Calculated properties

Calculations on an extra F atom in amorphous W2C (in one cell, at the highest saddle of the easiest endless path, with nearby atoms W 1.98, W 2.07, W 2.11 Å away, without zero-point energy) with RPBE on rescaled r2SCAN geometries (remark: not checked against measurements; the search's rougher settings may have chosen the wrong site or path; the chain of hops may not join up in DFT; for H in metallic glasses such barriers are mostly above the measured ones; a learned potential made the glass) yield a permeation activation energy E_P per atom with respect to F2 gas of 1.39 eV. Calculations on H at the Σ5 (001) twist grain boundary in fcc Cu (interstitial, 3.13 solute atoms per nm²) with LAK + Landauer transport (remark: the same calculation in r2SCAN missed its lab check on pure metals' clean boundaries; may not be converged) yield a Δγ_GB (specific resistance change from the clean GB) of 0.089 fΩ m². Calculations on one Se atom on free-standing monolayer h-BN with a four-atom hole (one N and its three neighbours) with r2SCAN+rVV10 (remark: barely checked against measurements) yield an adsorption energy at the most favorable site (isolated-atom reference, positive if exothermic) of 6.05 eV. With HSE, we obtain for the lithium-beryllium pair (Li_Al–Be_Al) in wurtzite aluminum nitride (charge -1, spin 1, about C1 symmetry, nucleus: Al with 4 N at 1.88 to 1.89 Å, 1.89 Å from the atom with the most spin) (remark: the isotropic part lacks core polarization) an isotropic hyperfine parameter a for ²⁷Al of -14.9 MHz and a ²⁷Al anisotropic hyperfine constant b (A∥ = a + 2b) of 0.61 MHz. Calculations on Si-C bond breaking by HF2⁻ in the water-solvated Si(CH3)(OH)2-CH3 cluster model of a low-permittivity organosilicate (plus 3 explicit H2O, etchant conc. 1 M, proceeding associatively) with B3LYP-D4/C-PCM (remark: this method missed its lab check) yield an increase in Gibbs energy at 25 °C across the pair of points setting the barrier in ωB97M-V of 181.7 kJ mol⁻¹. Calculations on the surface reaction cyclo[CH(SiI2)CHCHCHCH]* → (Cp)* + SiI2* over Ni/Si-terminated NiSi(010), axis setting b < a < c with RPBE//rev-vdW-DF2 (remark: a bond is so stretched that an adsorbate may be little more than its pieces; the barrier may be far too high, as the path may not begin at the reactant's lowest pose) yield a forward activation barrier from the adsorbed reactant of 0.88 eV. With HSE06 ΔSCF on r2SCAN geometries, we obtain for an O atom (neighbours Ga at 1.88 Å (which has 4 O), Ga at 1.96 Å (5 O), Ga at 2.02 Å (5 O); 2.61 Å from the defect) at an O vacancy (charge +2; the missing O was bonded to 1 In and 2 Ga; nearest metals In at 1.8 Å, Ga at 2.2 Å, Ga at 2.5 Å, In at 3.2 Å and Ga at 3.5 Å) in amorphous In-Ga-Zn oxide (In:Ga:Zn = 1:4:1) (remark: not checked against measurements; a learned potential made the glass; includes a lasting rearrangement of the glass; without the cell's charged background, about 0.2 eV higher per unit of positive charge) an O 1s core-level shift (CLS) from the mean O binding energy in the pristine film of 0.08 eV. Calculations on potassium at the aluminum position in zincblende aluminum antimonide with r2SCAN+rVV10 with HSE06 band edges yield a q_max (stable charge states) of 0.00 e and a lowest stable charge state q of -2 e. With harmonic transition-state theory on RPBE//rev-vdW-DF2, we obtain for the reaction SiH3N(CH3)2* → N(CH3)2* + SiH3* on Si-terminated C54-TiSi2(111) precovered with 3.7 N(CH3)2 per nm² (slab area 1.36 × 10⁻¹⁴ cm² per cell) (remark: the layer rearranges into a higher form than its reference, and a lower one may exist; the barrier may be far too high, as the top wasn't joined to the reactant; no saddle, as the path falls straight to the products; may be too fast, as any rise to the separated fragments isn't counted) a log10 γ (reaction probability per gas-phase collision with the surface, no blocking by the layer, 300 °C) of -25.6. With r2SCAN with a full core hole, we obtain for an O atom (of a hydroxyl; neighbours Ga at 1.86 Å (which has 5 O), In at 2.11 Å (6 O); H at 1.015 Å; 1.01 Å from the defect) at interstitial H (charge +1; as a hydroxyl; nearest metals Ga at 2.3 Å, In at 2.7 Å, In at 2.7 Å, In at 2.9 Å and In at 2.9 Å) in amorphous In-Ga-Zn-O (In:Ga:Zn = 3:1:2) (1 eV line broadening, absolute energy scale set by the measured peak of ZnO) (remark: such values missed their lab check; a learned potential made the glass; includes a lasting rearrangement of the glass) an O K-edge onset energy (σ = 0.25 Mb) of 533.44 eV, a centre of gravity of the oxygen K-edge X-ray absorption spectrum over 528–548 eV of 540.17 eV, an energy of the 1st of 2 peaks in the oxygen K-edge X-ray absorption spectrum of 540.1 eV and an O K-edge absorption peak energy (2nd of 2 peaks) of 545.6 eV. With DD-PBE0 on HSE06 geometries, we obtain for Hf on Ge's site next to N on O's site in alpha-quartz GeO2 in P3121 (charge +1, spin 1, about C1 symmetry, nucleus: Ge with 3 O at 1.73 Å and 1 N at 1.90 Å, 1.9 Å from the atom with the most spin) (remark: the isotropic part lacks core polarization) an a_iso(⁷³Ge) of 17.0 MHz and a b(⁷³Ge) (hyperfine tensor with A∥ = a + 2b) of 0.63 MHz. Calculations on the OH⁻ cleavage TS of the Ti-O bond of the TiO2 cluster model Ti(OH)3-OTi(OH)3 in aqueous solution (4 further explicit waters, etchant at 1 mol/L, hydrolysis; at this point: Ti-O breaks) with ωB97M-V/SMD//B3LYP-D4 yield a Ti(central)–O(leaving) Wiberg index of 0.05, an IAO net charge q(Ti) of the central atom of 1.49 e and an IAO-derived partial atomic charge on the O being displaced of -0.85 e. With r2SCAN+rVV10, we obtain for initially bare 4H-SiC(11-20), after adsorbing 1.9 H per nm² (1.07 nm² cell) an initial mean Bader charge of surface C later bonded to 1 added H of -2.78 e, a final-state mean Bader charge of surface carbon bonded to 1 added H of -2.19 e, a mean C–Si back-bond length before modification, for back bonds that stay intact, surface C bonded to 1 of the added H of 1.799 Å and a mean bond distance from surface C carrying 1 added H to its back-bonded Si neighbors, intact bonds, after modification of 1.876 Å. Calculations on the magnesium-aluminum pair (Mg_C–Al_C) in cubic diamond (carbon) (lowest-energy structure taken separately for each charge) with HSE yield a (0/-1) charge transition level above the VBM at -1.5% hydrostatic volume change of 1.515 eV, a (0/-1) charge transition level above the VBM at +1.5% hydrostatic volume change of 1.491 eV, an ε(0/-1) − E_VBM at -2% (001) biaxial strain, lowest-energy orientation of 1.489 eV, an ε(0/-1) − E_VBM at +2% (001) biaxial strain, lowest-energy orientation of 1.296 eV, a (0/-1) charge transition level above the VBM at -1% strain under uniaxial stress along [110], most favorable defect orientation of 1.443 eV and a (0/-1) charge transition level above the VBM at +1% strain under uniaxial stress along [110], most favorable defect orientation of 1.458 eV. Calculations on boron trapped by the molybdenum vacancy in orthorhombic dimolybdenum carbide (Mo2C) in Pbcn (B coordinated by 1 C and 4 Mo, vacancy formation energy included, B referenced to α-rhombohedral boron and removed Mo to elemental Mo) with r2SCAN+rVV10 on rescaled r2SCAN geometries (remark: not checked against measurements) yield a solution energy without ZPE correction of 2.46 eV. With harmonic transition-state theory on rev-vdW-DF2, we obtain for Al–acac bond scission in Al(acac)(CH3)2* yielding Al(CH3)2* + acac* on Pt(111) (acac: acetylacetonate) (remark: this method missed its lab check on barriers; a bond is so stretched that an adsorbate may be little more than its pieces; a reactant or product has no intact minimum; further bonds break past the saddle) a lg(k_fwd/s⁻¹) at 200 °C of 6.9, a lg(k_fwd/s⁻¹) at 300 °C of 8.2 and a lg(k_fwd/s⁻¹) at 400 °C of 9.2.